Simulation summary

calcium monoaluminate in P21/m, #11, C-for-O substitution (C_O) (site 2 of 4), 1 out of 32 by HSE06 hybrid DFT → calculated largest energy gap near the Fermi level 2.412 eV, calculated electronic gap between occupied and empty levels 2.412 eV, total spin moment ms of the cell 2 μB, largest local magnetic moment (spin contribution) 1.036 μB
K2HgSnSe4 in I-42m, neutral K vacancy, 32-atom cell by HSE06 hybrid DFT → calculated largest energy gap near the Fermi level 2.399 eV, calculated electronic gap between occupied and empty levels 0.000 eV; vs lab value: undoped K2HgSnSe4 (tetragonal): band gap = 2.01 eV
CdSnAsSb in Cc, #9, Zn-for-Cd substitution (Zn_Cd), 1 out of 8 by HISS → calculated largest energy gap near the Fermi level 0.554 eV, calculated electronic gap between occupied and empty levels 0.554 eV
MgCdZnO3 in P2/m, #10, Ga-for-Zn substitution (Ga_Zn) (site 2 of 2), 25% Ga doping by HSE06 hybrid DFT → calculated largest energy gap near the Fermi level 1.626 eV, calculated electronic gap between occupied and empty levels 0.000 eV